LaNiIrSn2 [P4/nmm] by HSE → theoretical band gap 0.0 eV